First-principles data

compound	space group	case	method	remark	result
V	Im-3m	(111) surface, 3.4 Å film	DFT-PBEsol	-	near-Fermi-level density of states (DOS, window half-width ≈ 0.2 eV) 1.293 states/eV per atom
Ca3 La1 O12 Ti4	Pm	Sc-for-Ti substitution (site 2 of 2), 1/8 substitution	DFT (r2SCAN)	-	a-axis lattice constant 5.436 Å; b lattice parameter 7.739 Å; c-axis length 5.509 Å; average distance from the dopant site to its 6 nearest neighbors 2.070 Å; ΔV/V (per-atom volumes) 1.054 %
Ce2 H1 Li1 O3	Immm	-	BEEF-vdW	-	calculated band gap Eg 0.0 eV
Ni12 Pt1 Sb3	P4/mmm	-	MACE-MPA-0 (machine-learned potential)	-	bulk modulus B 174 GPa
V9 W1(010) surface	P21/m	8.4 Å thick film	r2SCAN+SOC	-	near-Fermi-level density of states (DOS, window half-width ≈ 0.2 eV) 1.367 states/eV per atom
As1 Ca1 Cu1(110) surface	I41md	4.3 Å thick film	DFT (r2SCAN)	-	⟨dNN⟩ 2.499 Å; vertical distance between the film's topmost and bottommost nuclei 3.187 Å; shortest interatomic distance 2.270 Å
Ag1 Mg1 Y2	Fm-3m	Au-for-Ag substitution, 1/8 substitution	DFT-PBEsol	-	ΔE_sub -1.1 eV
Au1 Bi1 Sr1(11-20) surface	P63mc	7.2 Å thick film	DFT-PBEsol	doubtful: the gap is so narrow that the bands may be crossed or inverted	calculated smallest direct gap 0.045 eV
LaAuS2	C2/m	(010) surface, 4.6 Å film	DFT-PBEsol	-	calculated smallest direct gap 2.143 eV
Ga2 S1 Se1 Te1(010) surface	Cm	7.8 Å thick film	DFT (LDA)	-	calculated smallest direct gap 1.711 eV
Mg5Zn3	P63/mcm	Al substituting for Zn, 1 in 12	DFT (r2SCAN)	-	a-axis lattice constant 8.015 Å; c-axis length 5.530 Å; average distance from the dopant site to its 11 nearest neighbors 2.939 Å; ΔV/V (per-atom volumes) 0.628 %
Ag2HgGeSe2Te2	Fmm2	(110) surface, 6.1 Å film	DFT (r2SCAN)	doubtful: the cells may differ in a second way, such as a distortion that only some of them made, so their differences needn't come from the stated change	ionization potential (IP) 5.6 eV
stannite Cu2ZnSnS4	-	-	hybrid DFT (HSE06)	-	calculated largest Eg near the Fermi energy 1.260 eV; calculated ε(lowest unoccupied) − ε(highest occupied) 1.260 eV
K8 Li3 Na1 P4	Imm2	-	DFT (LDA)	doubtful: it includes the strain energy of another functional's geometry	enthalpy of mixing ΔH_mix from the P63/mmc end members K2NaP and K2LiP 5.588 meV atom⁻¹
Mg2IrAl3	R-3m	neutral Mg-on-Al antisite, 24-atom cell	MS-PBEl	-	near-Fermi-level density of states (DOS, window half-width ≈ 0.4 eV) 0.325 states/eV per atom
Ge1 Hf1 O4	P21212	-	DFT (r2SCAN)	-	formation energy per atom -2.8 eV atom⁻¹